PET-OMat-S (machine-learned potential) run on wurtzite MgSe (P63mc) finished: mean atomic volume = 27.0 Å³ per atom
PET-MAD-S 1.6 (machine-learned potential) run on ordered Mg0.6Zn0.1Cd0.3 (Cm, monoclinic) finished: mean atomic volume = 21.6 Å³ per atom
DFT (LDA) run on Zr2Al (I4/mcm, tetragonal) finished: mean atomic volume = 19.7 Å³ per atom
CHGNet 0.3.0 (machine-learned potential) run on FeCo2Sb (I4/mmm, tetragonal), -0.5% biaxial strain in the (001) plane finished: mean atomic volume = 13.3 Å³ per atom